At the RPBE on r²SCAN geometries level, one impact of a neutral 25 eV Ar atom on initially bare Si(100), with buckled dimers (p(2×2)), after adding 10.2 Cl per nm² (incident along the normal, on a line that passes 1.95 Å from Cl 1.1 Å below the top and 1.75 Å from Si 4.3 Å below the top, slab at 0 K) (remark: not checked against measurements; a longer run might end differently; one trajectory, not a mean) shows a net energy change of the relaxed slab plus any departed species at rest, relative to the pristine slab and the free projectile of 0.98 eV.